| Formula | System | Functional | Remark | ¹¹⁵In C_Q [MHz] |
|---|---|---|---|---|
| glassy InGaZnO4 | In atom (bonded to 5 O; 3.01 Å from the defect) at an O vacancy (charge 0; the missing O was bonded to 1 In and 2 Ga; nearest metals Ga at 1.9 Å, In at 2.2 Å, Ga at 3.0 Å, In at 3.0 Å and Zn at 3.5 Å) | HSE06 on r2SCAN geometries | such values missed their lab check, which had only other elements; a learned potential made the glass; includes a lasting rearrangement of the glass | -87 |